First-principles data

crystal & symmetry & case & method & remark & result \\
\hline
MgO & Fm3̄m, #225 & Rh substituting for Mg (RhMg), charge-state-specific ground-state geometry & DD-r2SCAN & not checked against measurements & isotropic elastic dipole in charge state +1 with the Fermi level at the VBM (positive for lattice expansion) 0.9 eV \\
uncharged 180° domain wall in a CuInP2S6-type monolayer of CuInP2Se6 & - & at +2% biaxial strain, started between two rows of mobile ions, two walls per 2 cells & DFT-PBEsol & not checked against measurements; the wall may be at a saddle, and functionals differ widely & domain wall energy (negative if stripe domains are favored) -3.02 meV/Å; peak polar displacement between the walls normalised to that of the uniformly polarised layer 1.02 \\
amorphous oxide with a metal composition of In:Ga:Zn = 1:3:2 & - & H atom (of a hydroxyl; nearest O at 0.997 and 1.61 Å; its O has Ga at 2.02 Å (which has 3 O), Zn at 2.03 Å (5 O), Ga at 2.12 Å (5 O)) at interstitial H (charge -1; as a hydroxyl; nearest metals Ga at 2.5 Å, Zn at 2.5 Å, Zn at 2.6 Å, Ga at 2.7 Å and In at 2.9 Å) & HSE06 on r2SCAN geometries & such values missed their lab check, which had only other elements; a learned potential made the glass; metals trap two of the electrons, and in HSE06 such forms are almost never as stable as charge +1; includes a lasting rearrangement of the glass & ²H NMR quadrupolar coupling parameter C_Q 0.196 MHz; asymmetry η_Q of the quadrupole coupling tensor 0.02 \\
a 2-atom Sb cluster on hydroxylated monoclinic HfO2(-111), with 2.3 terminal OH and 2.3 bridging OH per nm² & - & lowest form found, unreacted with the surface & r2SCAN+rVV10 & this method missed its lab check & −E_form per atom of the adsorbed cluster, relative to isolated adatoms (positive = stable) 1.09 eV; detachment energy of one atom to an isolated adatom 2.18 eV; cluster binding energy per atom with respect to atoms in vacuum (> 0 if bound) 1.98 eV \\
Si₃H₈(ads) → SiH₃SiH₂(ads) + SiH₃(ads) on the Si-terminated (111) surface of CoSi₂ at a PF₃ precoverage of 1.8 nm⁻² & - & in-plane cell area 1.12 nm² & r2SCAN+rVV10//rev-vdW-DF2 & not checked against measurements; an adsorbed state may be short-lived & reaction energy with each species adsorbed separately -1.70 eV \\
iridium at the Σ9 (114)[11̄0] symmetric tilt grain boundary in bcc molybdenum & - & Mo-site substitution at the site of greatest compression, GB area per solute 0.84 nm² & DFT-r2SCAN & this method missed its lab check & energy of the segregated solute minus that of the solute on a substitutional site in bulk Mo -1.48 eV \\
c-BN & - & complex formed by C substituting for N and a N vacancy defect (CN–VN), charge -1, spin 1/2, about Cs symmetry, nucleus: B with 3 N at 1.53 to 1.60 Å, with the most spin & r2SCAN on HSE06 geometries & - & site spin magnetisation (Voronoi-cell integration) 0.308 electrons \\
an O vacancy with added H near the interface of monoclinic HfO2(001) on amorphous SiO2 & - & 2.0 Å into the amorphous SiO2 from interface 1 & DFT-HSE06 & one site in one model; a metastable level; includes a wider rearrangement of the stack; this method missed its lab check & E(0/-1) − E_v, m-HfO₂ 3.64 eV \\